crystal, symmetry, system, theory, remark, result
Rb2CdSnS4, I-42m, -, HSEsol, -, calculated Eg 3.25 eV
Ruddlesden-Popper SnBa2O4, I4/mmm, -, HSE06, -, calculated Eg 4.37 eV
orthorhombic LaYO3, Pnma, -, r²SCANh, without LO-TO splitting, ω_max(Γ) 616 cm-1
GeAsSe, Pnna, (001) facet, r²SCAN+rVV10, -, ionization energy 5.91 eV
MnSn2 intermetallic, I4/mcm, -, "PBEsol, Reuss's bound at 300 K", -, PBEsol Reuss bulk modulus KR at 300 K 71.3 GPa
HfCoGa intermetallic, P-62m, (20-21) facet, r2SCAN, -, specific surface energy 2.13 J m⁻²
Nb2Mn3Al intermetallic, P63/mmc, "wavelength: 633, thickness: 10", "r²SCAN, from the optical spectrum", -, free-carrier plasma energy 1.70 eV
KBaSb (potassium barium antimonide), P-62m, -, r²SCAN's bands fitted to HSE06's (with spin-orbit coupling), -, "energy gap Eg of the band structure used, at the HSE06+SOC level 1.15 eV"
Sc3ReO (scandium rhenium oxide), R-3c, -, r2SCAN, -, formation energy per atom -1.28 eV per atom
SrWN3 (strontium tungsten nitride), P1, (001) facet, r2SCAN, -, specific surface energy 0.80 J m⁻²
CrV2Te4, C2/m, -, r2SCAN, -, calculated Eg 0.00 eV
chalcopyrite CdGeP2, I-42d, "temperature: 300, mass of: Cd, mass: 65.4", "Boltzmann equation in r²SCAN, with Cd's mass set to 65.4", -, "wave-like tunneling fraction of the lattice thermal conductivity at 300 K from the Boltzmann transport equation in r2SCAN with the mass of one element altered 1.00 %; 4-phonon to total scattering rate ratio τ_4ph⁻¹/τ_tot⁻¹ for heat-carrying modes with one element's mass rescaled (phonon BTE, r2SCAN, 300 K) 12.0 %; Λ50 at 300 K (phonon BTE, r2SCAN, mass of one element changed) 361.0 nm; κL along a at 300 K (BTE, r2SCAN, one element's mass modified) 20.57 W/m-K; κl,b (300 K, BTE, r2SCAN, mass substitution on one element) 20.57 W/m-K; κL along c at 300 K (r2SCAN BTE, mass of one atomic species changed) 21.33 W/m-K"